First-principles data

formula  symmetry  functional  remark  electron effective mass [m_e]
Al2As5Ga5P2  R3m, No. 160  PBE  -  0.06
O6Pb2TiZr  P4/mmm, No. 123  PBEsol  doubtful  0.74